Simulation summary

When AsCrGeO₆ (P4₂nm) is calculated with r²SCAN+U, the bulk modulus B0 is 244 GPa.
When NbW₇ (P4/mmm) is calculated with r2SCAN meta-GGA, the volume per atom is 16.1 A^3/atom.
We ran r²SCAN+rVV10 on GaInS₂Se (Cmc2₁) and found that its enthalpy of formation is -0.77 eV atom⁻¹.
We ran r²SCAN+U on Ba₂O₁₁U₃ (Cm) and found that its enthalpy of formation is -3.34 eV atom⁻¹.
When MoSi₂ (Cccm) is calculated with HSE06 hybrid DFT, the theoretical Eg (direct) is 0.35 eV.
When BF₇S (P2₁3) is calculated with HSE06 hybrid DFT, the theoretical Eg (direct) is 8.09 eV.
When Al₅Mn₇Ni₄ (P4̄3m) is calculated with r2SCAN meta-GGA, the total magnetic moment per atom is 0.17 μ_B/atom.
When Br₂CdGe₂Te₂ (P3̄m1) is calculated with r2SCAN meta-GGA, the shear modulus is 11 GPa and the Young's modulus is 28 GPa.